{"formula": "thallium(III) fluoride", "sg": "R-3c, rhombohedral", "xc": "r2SCAN+rVV10", "G-modulus [GPa]": 14, "elastic modulus [GPa]": 38}
{"formula": "Ca2La2S5", "sg": "C2/m, monoclinic", "xc": "GGA-PBE", "theoretical minimum vertical gap between the valence and conduction bands [eV]": 1.84}
{"formula": "LiPF6", "sg": "P42nm", "xc": "HSE", "theoretical Eg [eV]": 10.6}
{"formula": "LaAc3Fe4O12", "sg": "Pm, monoclinic", "xc": "r2SCAN linear response, mean field", "Néel temperature in the mean-field approximation (linear response) [K]": 944}